Simulation summary

## OsIrGeAs3 (space group Pm)
r²SCAN+rVV10 results
bulk modulus: 178 GPa

## LaAcO2Te (space group Cmcm)
r²SCAN+rVV10 results
bulk modulus: 71 GPa